{"compound": "rhombohedral Hf5Al2C3", "space_group": "R-3m, #166", "method": "r2SCAN", "rms displacement along one axis at 298 K (Hf) [Å]": 0.052, "rms displacement along one axis at 298 K (Al) [Å]": 0.103, "rms displacement along one axis at 298 K (C) [Å]": 0.061}
{"compound": "cubic CsWF7", "space_group": "Pa-3, #205", "method": "r2SCAN", "rms displacement along one axis at 298 K (Cs) [Å]": 0.174, "rms displacement along one axis at 298 K (W) [Å]": 0.163, "rms displacement along one axis at 298 K (F) [Å]": 0.221}
{"compound": "monoclinic BaSb2S4", "space_group": "P2_1/c, #14", "method": "r2SCAN+rVV10", "rms displacement along one axis at 298 K (Ba) [Å]": 0.120, "rms displacement along one axis at 298 K (Sb) [Å]": 0.118, "rms displacement along one axis at 298 K (S) [Å]": 0.125}
{"compound": "triclinic ordered Hf0.25Ti0.75O2", "space_group": "P-1, #2", "method": "r2SCAN", "rms displacement along one axis at 298 K (Hf) [Å]": 0.056, "rms displacement along one axis at 298 K (Ti) [Å]": 0.065, "rms displacement along one axis at 298 K (O) [Å]": 0.076}
{"compound": "cubic AgZnCr4S8", "space_group": "F-43m, #216", "method": "r2SCAN", "rms displacement along one axis at 298 K (Ag) [Å]": 0.105, "rms displacement along one axis at 298 K (Zn) [Å]": 0.098, "rms displacement along one axis at 298 K (Cr) [Å]": 0.087, "rms displacement along one axis at 298 K (S) [Å]": 0.088}
{"compound": "hexagonal FeGe", "method": "r2SCAN", "rms displacement along one axis at 298 K (Fe) [Å]": 0.068, "rms displacement along one axis at 298 K (Ge) [Å]": 0.082}
{"compound": "tetragonal MgZn2F6", "space_group": "P4_2/mnm, #136", "method": "r2SCAN", "rms displacement along one axis at 298 K (Mg) [Å]": 0.082, "rms displacement along one axis at 298 K (Zn) [Å]": 0.083, "rms displacement along one axis at 298 K (F) [Å]": 0.101}
{"compound": "triclinic K2Mg(H2P2O7)2·2H2O", "space_group": "P-1, #2", "method": "r2SCAN", "rms displacement along one axis at 298 K (K) [Å]": 0.170, "rms displacement along one axis at 298 K (Mg) [Å]": 0.111, "rms displacement along one axis at 298 K (H) [Å]": 0.173, "rms displacement along one axis at 298 K (P) [Å]": 0.109, "rms displacement along one axis at 298 K (O) [Å]": 0.138}
{"compound": "scheelite-type NdAsO4", "method": "r2SCAN", "rms displacement along one axis at 298 K (Nd) [Å]": 0.065, "rms displacement along one axis at 298 K (As) [Å]": 0.060, "rms displacement along one axis at 298 K (O) [Å]": 0.083}
{"compound": "monoclinic SrPuO4", "space_group": "C2/m, #12", "method": "r2SCAN", "rms displacement along one axis at 298 K (Sr) [Å]": 0.075, "rms displacement along one axis at 298 K (Pu) [Å]": 0.058, "rms displacement along one axis at 298 K (O) [Å]": 0.084}
{"compound": "Y4RuCd", "space_group": "F-43m", "method": "r2SCAN", "rms displacement along one axis at 298 K (Y) [Å]": 0.108, "rms displacement along one axis at 298 K (Ru) [Å]": 0.125, "rms displacement along one axis at 298 K (Cd) [Å]": 0.110}
{"compound": "tetragonal Zr5TaSi4", "space_group": "P4/m, #83", "method": "r2SCAN", "rms displacement along one axis at 298 K (Zr) [Å]": 0.059, "rms displacement along one axis at 298 K (Ta) [Å]": 0.059, "rms displacement along one axis at 298 K (Si) [Å]": 0.064}